DFT results

With r2SCAN meta-GGA, we obtain for Mo₄Au₃O₁₂ in Im3̄, no. 204 (remark: doubtful) a d_min(Au–first shell) of 2.295 Å and a longest Au–X distance (X = first-shell neighbor) of 2.295 Å.
With r2SCAN meta-GGA, we obtain for Ag₂AuSb₄ in C2/m, no. 12 a d_min(Au–first shell) of 2.811 Å and a longest Au–X distance (X = first-shell neighbor) of 2.923 Å.
With r2SCAN meta-GGA, we obtain for NaAuTe₂ in C2/m, no. 12 a d_min(Au–first shell) of 2.686 Å and a longest Au–X distance (X = first-shell neighbor) of 2.686 Å.
Calculations on rubidium tetrafluoroaurate(III) (RbAuF₄) in P4/mmm, no. 123 (at a pressure of 10 GPa) with r2SCAN meta-GGA (remark: doubtful) yield a d_min(Au–first shell) of 1.952 Å.
Calculations on AuAgBr₅ in C2/m, no. 12 with r2SCAN+D3(BJ) yield a d_min(Au–first shell) of 2.441 Å and a longest Au–X distance (X = first-shell neighbor) of 2.450 Å.
With r2SCAN+D3(BJ), we obtain for gold trichloride (AuCl₃) in P2₁/c, no. 14 a d_min(Au–first shell) of 2.258 Å and a longest Au–X distance (X = first-shell neighbor) of 2.355 Å.